DFT results

At the rMS-RPBEl level, neutral antisite Ga on the Sn sublattice in Mg₅GaSn (space group P4/mmm) (28-atom cell, chemical potentials of the pure elements) (remark: doubtful: it includes the strain energy of another functional's geometry) shows a formation energy of 0.22 eV.
At the r²SCAN+SOC level, the (001) surface of Ti2TaW2Mo4 (space group C2/m) (6.7 Å film) (remark: doubtful: it includes the strain energy of another functional's geometry) shows a surface formation energy of 2.76 J m⁻².
According to LDA, a neutral missing S atom (next to 2 Cd and 4 Mg) in ordered Mg₀.₅Cd₀.₅S₀.₇₅Se₀.₂₅ (space group Cmmm) (32-atom cell, chemical potentials of the pure elements) (remark: doubtful: it includes the strain energy of another functional's geometry) has a formation energy of 3.71 eV.
According to HSEsol, a neutral missing S atom in Ti₄InN₂S (space group P6̄m2) (32-site supercell) has an electronic DOS in a window of about ±0.4 eV centered on the Fermi energy of 0.437 states/eV per atom.
According to PBEsol, the (101̄0) MgNi surface (space group P6₃/mmc) (12.9 Å thick) has a workfunction of 3.97 eV.
At the HSE06 level, a substitutional Nb impurity at the Sc site in thortveitite (Sc₂Si₂O₇) (1 out of 6) shows a calculated max. energy gap near EF of 3.593 eV, a calculated energy gap between occupied and unoccupied states of 1.979 eV, a net spin magnetic moment per cell of 2 μB and a largest local magnetic moment (spin contribution) of 1.211 μB.
According to r2SCAN, a neutral missing Ni atom (site 4 of 4) in Hf₂PdNi₉ (space group P4/mmm) (48-atom cell, chemical potentials of the pure elements) has a formation energy of 1.23 eV.
At the HSE03 level, neutral antisite Ta on the Te sublattice (site 3 of 4) in Ta₂WSe₂Te₄ (space group P3m1) (36-site supercell) (remark: doubtful: the cells may differ in a second way, such as a distortion that only some of them made, so their differences needn't come from the stated change) shows an electronic DOS in a window of about ±0.4 eV centered on the Fermi energy of 0.362 states/eV per atom.
According to SCAN+rVV10, As substituting for Se (next to 5 Ba and 1 Ca) in Ba3CaSe4 (space group Cmmm) (1 in 16) has a net spin magnetic moment per cell of 1 μB.
According to r2SCAN, ZnCPN (space group Fdd2) has an E_f of 0.12 eV/atom.
At the DD-r²SCANH level, MgMnF4 (space group P21/c) shows a calculated max. energy gap near EF of 8.947 eV, a calculated energy gap between occupied and unoccupied states of 8.947 eV and a largest local magnetic moment (spin contribution) of 4.506 μB.
At the SevenNet-l3i5 (machine-learned potential) level, Mg₃IrCu₂ (space group P3̄m1) shows a second-order elastic constant C44 of 24.48 GPa, a ν_VRH of 0.375, an aggregate compressional wave velocity VP of 4.344 km/s, a transverse sound velocity vt of the polycrystalline aggregate of 1.944 km/s and a Debye temperature derived from elastic moduli of 262.8 K.
At the r²SCAN+rVV10 level, S substituting for Te (site 4 of 4) in Sn4AsTe7 (space group P-3m1) (1 in 21) shows a lattice parameter along the a axis of 4.199 Å, a c of 24.15 Å, a mean dopant-site bond length (CN = 6) of 2.995 Å and a volumetric strain based on volume per atom of -1.007 %.
According to HSE12s, the (100) Sn₅Se₅S surface (space group C2/m) (6.1 Å thick) has a calculated energy gap of 0.00 eV.
According to LDA, a substitutional Ir impurity at the Pt site (next to 12 Pt) in RhPt₄ (space group R3̄m) (1 out of 28) (remark: doubtful: it includes the strain energy of another functional's geometry) has a substitution energy E_sub of 0.26 eV.
At the HSE06 level, a substitutional As impurity at the P site in Pd₂SnP (space group Pnma) (1 out of 8) (remark: doubtful: it includes the strain energy of another functional's geometry) shows a substitution energy E_sub of -0.03 eV.